DFT results

[SevenNet-l3i5 (machine-learned potential)] ScIn2AlO6 (space group #146): V/N = 11.7 Å^3/atom